[PBE] InAl4P3As2 (11-20) surface (R3m), 4.0 Å film: average nearest-neighbor distance ⟨dNN⟩ = 2.359 angstrom, film thickness (nucleus to nucleus) = 2.684 angstrom, separation of the closest pair of atoms = 2.303 angstrom
[PBE] WMo (001) surface (P21/m), 10.4 Å film: average nearest-neighbor distance ⟨dNN⟩ = 2.621 angstrom, film thickness (nucleus to nucleus) = 8.708 angstrom, separation of the closest pair of atoms = 2.549 angstrom